* P at the coincidence interface of Ir(111) with N-terminated wurtzite AlN(000-1), most stable site, one solute atom per 0.77 nm², matched at 4:3 surface cells, rotated by 30°, AlN strained by 1% and 1%: r²SCAN (remark: an idealized interface, with no sites tried inside the AlN) shortest P-Ir distance from the solute 2.39 Å, shortest P-Al distance from the solute 2.97 Å, shortest P-N distance from the solute 3.11 Å, P solute charge from Bader analysis 0.27 e, on-site moment of the P solute by Hirshfeld population analysis 0.00 μ_B, volume of the Voronoi polyhedron around the P solute 13.3 Å³